Calculated properties

Compound, Case, Method, Remark, Result
Ce-doped polar orthorhombic ZrO2 (Pca2₁) with Ce on 6.25% of cation sites, "stress-free, one quasi-random Zr30Ce2O64 cell, lowest unconstrained path found for polarization reversal in 32 formula units", PBEsol, not checked against measurements, switching barrier Eb 29.8 meV per formula unit
polar orthorhombic (Pca21) ZrO2 with Gd on 12.5% of the cation sites and Nb on 12.5% of the cation sites, "stress-free, one quasi-random Zr24Gd4Nb4O64 cell, uniform polarization reversal through the tetragonal structure", LDA, not checked against measurements, "switching barrier Eb 21.2 meV per formula unit; ΔE between final and initial polarization states, E_final − E_initial, with dopants kept on their original sites -2.9 meV per formula unit; half of the polarisation reversal 2P_s along the c-axis 55.4 μC cm⁻²"
polar orthorhombic (Pca21) HfO2 with Te on 3.12% of the cation sites, "stress-free, one quasi-random Hf31TeO64 cell, uniform polarization reversal with oxygen crossing the cation planes, through Pbcm", PBEsol, not checked against measurements, "switching barrier Eb 173.3 meV per formula unit; ΔE between final and initial polarization states, E_final − E_initial, with dopants kept on their original sites 0.0 meV per formula unit; half of the polarisation reversal 2P_s along the c-axis 69.4 μC cm⁻²"
polar orthorhombic (Pca21) Hf0.5Zr0.5O2, "(111) film at +2% biaxial strain, one quasi-random Hf16Zr16O64 cell, uniform polarization reversal with the polar and spacer layers swapping roles", r2SCAN+rVV10, not checked against measurements; another path to the same state is lower, switching barrier Eb 71.7 meV per formula unit
"Y–Sc co-doped polar o-phase HfO2 (Pca2_1) with Y on 6.25% and Sc on 6.25% of cation sites, compensated by vacancies on 3.12% of O sites", "stress-free, one quasi-random Hf28Y2Sc2O62 cell, uniform polarization reversal through the tetragonal structure", HSE06 on r2SCAN+rVV10 geometries, not checked against measurements, switching barrier Eb 42.1 meV per formula unit
wurtzite Al0.83Sc0.17N doped with 8.33% La on the cation sites, "stress-free, one quasi-random Al36Sc8La4N48 cell, uniform polarization reversal through the layered hexagonal structure", LDA, not checked against measurements, "switching barrier Eb 161.0 meV per formula unit; ΔE between final and initial polarization states, E_final − E_initial, with dopants kept on their original sites 6.8 meV per formula unit; half of the polarisation reversal 2P_s along the c-axis 116.4 μC cm⁻²"
"vacancy-compensated Er-doped Pca2₁ HfO2, Er on 12.5% of cation sites and vacancies on 3.12% of O sites", "stress-free, one quasi-random Hf28Er4O62 cell, uniform polarization reversal with the polar and spacer layers swapping roles", r2SCAN, not checked against measurements, "switching barrier Eb 49.9 meV per formula unit; ΔE between final and initial polarization states, E_final − E_initial, with dopants kept on their original sites 38.6 meV per formula unit; half of the polarisation reversal 2P_s along the c-axis 42.0 μC cm⁻²"
wurtzite Ga0.75Sc0.25N doped with 12.5% Y on the cation sites, "stress-free, one quasi-random Ga30Sc12Y6N48 cell, uniform polarization reversal through the layered hexagonal structure", PBEsol, not checked against measurements, "switching barrier Eb 167.0 meV per formula unit; ΔE between final and initial polarization states, E_final − E_initial, with dopants kept on their original sites 3.1 meV per formula unit"
"GaN (wurtzite), Ca content 4.17% and Ti content 4.17% of cation sites", "stress-free, one quasi-random Ga44Ca2Ti2N48 cell, lowest unconstrained path found for polarization reversal in 48 formula units", r2SCAN+rVV10, not checked against measurements, switching barrier Eb 108.1 meV per formula unit
"vacancy-compensated Bi-doped Pca2₁ HfO2, Bi on 12.5% of cation sites and vacancies on 3.12% of O sites", "stress-free, one quasi-random Hf28Bi4O62 cell, uniform polarization reversal through the tetragonal structure", LDA, not checked against measurements, "switching barrier Eb 58.9 meV per formula unit; ΔE between final and initial polarization states, E_final − E_initial, with dopants kept on their original sites 30.2 meV per formula unit; half of the polarisation reversal 2P_s along the c-axis 43.5 μC cm⁻²"
"vacancy-compensated Sc-doped Pca2₁ ZrO2, Sc on 6.25% of cation sites and vacancies on 1.56% of O sites", "(111) film at -2% biaxial strain, one quasi-random Zr30Sc2O63 cell, uniform polarization reversal with oxygen crossing the cation planes, through Pbcm", r2SCAN+rVV10, not checked against measurements, "switching barrier Eb 120.3 meV per formula unit; ΔE between final and initial polarization states, E_final − E_initial, with dopants kept on their original sites 6.4 meV per formula unit; half of the polarisation reversal 2P_s along the c-axis 65.4 μC cm⁻²; spontaneous polarization along the film normal 39.0 μC cm⁻²"
wurtzite GaN doped with 8.33% Sc on the cation sites, "(0001) film at -1% biaxial strain, one quasi-random Ga44Sc4N48 cell, lowest unconstrained path found for polarization reversal in 48 formula units", HSE06 on r2SCAN+rVV10 geometries, not checked against measurements, switching barrier Eb 105.5 meV per formula unit